First-principles data

crystal & system & method & remark & result \\
\hline
hydrogen-passivated Si0.5Ge0.5(100)-(2×1) surface with a single H on every dimer atom & reaction Si-H* + SiH3Me → Si-SiH2Me* + H2 (SiH3Me = methylsilane), 1.22 nm² supercell, gas pressure 10 Pa & transition-state theory on HSE06-D3(BJ)//r²SCAN+rVV10 & r2SCAN+rVV10 missed its lab check on sticking probabilities; one random arrangement of the alloy; other bonds change too; with estimated vibrations & log10 of the rate constant from the adsorbed state in s⁻¹ at 250 °C -8.7 \\
polar Pca2₁ phase of HfO2 with 6.25 cat.% Nd and compensating vacancies on 1.56% of O sites & cell relaxed to zero stress, single Hf30Nd2O63 SQS, all units switched together through Pbcm, oxygen penetrating the cation planes & DFT (r2SCAN) & not checked against measurements & energy barrier to polarisation reversal, ΔEb 166.2 meV per formula unit; energy difference between the reversed and initial states at fixed dopant positions 5.2 meV per formula unit; Psp (half the switching charge along c) 67.9 μC cm⁻² \\
wurtzite AlN with Zn on 8.33% of the cation sites and Ti on 8.33% of the cation sites & (0001) film at 0% biaxial strain, one quasi-random Al40Zn4Ti4N48 cell & DFT (PBEsol) & not checked against measurements & longitudinal acoustic velocity along c (open circuit) 9.69 km/s \\
near-interface O vacancy with both H and F added, for a-HfO2 on a-InGaZn4O7 & 0.6 Å deep in a-InGaZn4O7, measured from interface 1 & DFT (r2SCAN) & one site in one model; shallow levels aren't counted & Fermi-level-independent charge state in the band gap of amorphous InGaZn4O7 2 e \\
OH⁺ formation from an isolated H2O2 molecule (e⁻ + H2O2 → OH + OH⁺ + 2e⁻) & parent molecule: hydrogen peroxide & r²SCAN-D4//ωB97X-D3(BJ) & - & thermochemical threshold at 0 K 14.92 eV \\
SiCl4 adsorbed on bare TiC(100) & coverage 0.82 per nm², intact & r²SCAN+rVV10 & - & net QTAIM charge of the adsorbate -0.10 e; change in work function on adsorption (ΔΦ) 0.53 eV \\
second transition state in the aqueous cleavage of the Si-O bond of SiF3-OGe(OH)3 (a cluster model of SiGe's oxide) by HF with H3O⁺ & 3 further explicit waters, etchant at 1 mol/L, its parts already together, associative path; at this point: Si-O forms & B3LYP-D4/C-PCM & - & Si(central)–O(leaving) bond length 1.724 Å; magnitude of the imaginary frequency ν‡ 42 cm-1; silicon–oxygen separation along the forming bond 2.826 Å; forming bond–leaving group bond angle 77 ° \\
clean W(110) single-crystal surface & ordered monolayer of the phosphonic acid C18H39O3P (R-PO(OH)2 → RPO3* + H2, R = octadecyl), Γ = 4.72 molecules nm⁻², 1/cell & BEEF-vdW on rev-vdW-DF2 geometries & this kind of calculation missed its lab check; such changes were mostly too negative & work function shift relative to the uncoated surface -1.58 eV \\